Calculated properties

compound	symmetry	method	energy of mixing from NbWS4 and NbWSe4 in the Pm structure [meV/atom]
NbWSe₂S₂	Pm, No. 6	PBE+D3(BJ)	2.881